According to r2SCAN, tetragonal YThFe2Rh2GeSi3 (space group P4mm) has a magnetization M of 0.54 Bohr magnetons per atom. At the r2SCAN level, orthorhombic YAuF6 (space group Pna2_1) shows a magnetization M of 0.00 Bohr magnetons per atom. At the r2SCAN+rVV10 level, Hf3O5(O2) (space group P21/c) shows a magnetization M of 0.00 Bohr magnetons per atom. According to r2SCAN, the (001) facet of orthorhombic ordered Cs0.25K0.5Li0.25Ge0.5Si0.5 (space group P2_12_12_1) has a surface formation energy of 0.24 J m⁻². According to r2SCAN, Na2MgMn2P2H2 (space group Cmce) has a crystallographic density Dx of 3.03 g/cm³ and a cohesive energy of 2.99 eV/atom. At the r2SCAN level, monoclinic LuMnSiO5 (space group C2/c) shows a largest altermagnetic splitting between spin-up and spin-down bands of 0.27 eV, an average AM spin splitting of 0.063 eV and an energy gain of the most stable altermagnetic configuration over the lowest non-altermagnetic one of 0.2 meV per magnetic atom. At the r2SCAN level, pyrochlore Mn2Sc2O7 shows a G-modulus of 132 GPa and a Young's modulus of 333 GPa. According to r2SCAN, Li2Ti2VN5 (space group P-3m1) has an atomic volume of 9.5 Å³ per atom. At the r2SCAN+rVV10 level, trigonal MgZnBi (space group P-3m1) shows a magnetization M of 0.00 Bohr magnetons per atom. At the r2SCAN level, monoclinic SrFeAsO (space group P2_1/m) shows a largest local moment of 2.79 Bohr magnetons, a Js of 0.00 T, an unsigned degree of spin polarisation at EF of 0.00 % and an energy of the lowest non-ferromagnetic order relative to the ferromagnetic state of -15 meV per magnetic atom. According to r2SCAN, monoclinic ScGa3O3 (space group C2/m) has a formation energy from the elements of -2.08 eV/atom. At the r2SCAN level, rhombohedral HfFeZn2 (space group R3m) shows an atomic volume of 15.1 Å³ per atom. At the r2SCAN level, triclinic Ca3HfO5 (space group P-1) shows a formation energy from the elements of -3.40 eV/atom. According to r2SCAN, GaZr3N5 (space group Pbam) has an atomic volume of 13.1 Å³ per atom. At the r2SCAN level, rhombohedral NiAuS2 (space group R-3m) shows a largest local moment of 0.81 Bohr magnetons, a Js of 0.00 T, an unsigned degree of spin polarisation at EF of 0.00 % and an energy of the lowest non-ferromagnetic order relative to the ferromagnetic state of -8 meV per magnetic atom. According to r2SCAN, hexagonal TaN (space group P-6) has a G-modulus of 226 GPa and a Young's modulus of 556 GPa. When TaN (hexagonal) is measured, the Young's modulus is 590 GPa.